formula, space group, system, theory, result
CuHg2Te2I, Cmc21, interstitial H, "the study of a defect (r2SCAN+rVV10, against HSE06's band edges)", "defect's formation energy in mid-gap, under the growth that favours it 1.67 eV"
β-Al2TiO5, Cmcm, interstitial He, r2SCAN meta-GGA, binding energy of one added He atom -0.60 eV; volume that one added He atom takes up 1.4 Å³; change of the cell's net moment with one He atom added 0.00 μB
(111) Sn2Zr2Y3Ge surface, No. 63, -, r2SCAN meta-GGA, work function 3.3 eV
Au2MgP2S6, No. 5, -, r2SCANh, formation energy -0.5 eV/atom